Computed values

| compound | space group | functional | remark | formation energy [eV/atom] |
|---|---|---|---|---|
| TiNb2C | P6_3/mmc, hexagonal | SevenNet-0 (machine-learned potential) | - | -0.4 |
| SrCa2Ga2 | I4/mmm, tetragonal | DFT-HSE06 | doubtful: it includes the strain energy of another functional's geometry | -0.3 |
| MgGaAs | C2, monoclinic | DFT (LDA) | doubtful: it includes the strain energy of another functional's geometry | -0.3 |
| Hf5TiRh8In2 | P2/m | DFT-HSE06 | doubtful: it includes the strain energy of another functional's geometry | -1.0 |
| Cd4HgS3Te2 | Cm, monoclinic | BLYP | doubtful: it includes the strain energy of another functional's geometry | -0.5 |
| IrRh4 | R-3m, rhombohedral | N12 | doubtful: it includes the strain energy of another functional's geometry | 0.0 |
| Ti12Zn3Sn | Im-3m, cubic | SG4 | - | -0.2 |
| LaCu6Si2 | P4/mmm, tetragonal | PET-OMAD-S (machine-learned potential) | - | -0.3 |
| LaIrAs2 | R-3m, rhombohedral | DFT-HSE06 | doubtful: it includes the strain energy of another functional's geometry | -1.1 |
| ScSbS2 | C2/c, monoclinic | vdW-DF-C09 | - | -1.4 |
| Hf4CoP | P4/mcc, tetragonal | DFT-PBEsol | - | -0.7 |
| Pb3SeTe2 | C2/c, monoclinic | DFT-PBEsol | - | -0.4 |